Calculated properties

According to HSE06 ΔSCF on r2SCAN+rVV10 geometries, a surface Si atom (bonded to 3 Si; 0.7 Å below the surface's top heavy atom; one of 4 alike) of bare Si(100), with buckled dimers (p(2×2)) (remark: less sure, as electrons probably drifted into a level that the hole pulls down) has a Si 2p3/2 XPS binding energy on the vacuum scale with single-line experimental calibration of 104.65 eV and a Si 2p3/2 relative binding energy (substrate line set to zero) of 0.36 eV.
At the r2SCAN ΔSCF on r2SCAN+rVV10 geometries level, a Si atom (in a molecule with no bond to the surface; bonded to N and 3 C) of intact adsorbed SiMe3(NMe2) on a-SiO$_{2}$ with OH coverage of 4.1 nm⁻² (coverage 0.69 per nm²) (remark: its lab check passed, but had no case like this; one small patch, and a learned potential made the glass; the surface is metastable, as it has a lower form) shows an E$_{B}$(Si 2p3/2) (adsorbate-free surface E$_{vac}$ = 0, calibrated to one experimental line) of 105.99 eV, a Si 2p3/2 relative binding energy (substrate line set to zero) of -2.87 eV, a Si 2p3/2 XPS shift due to initial-state effects, measured from the substrate's own peak of -2.49 eV and a final-state component of the Si 2p3/2 CLS (referenced to the substrate line) of -0.38 eV.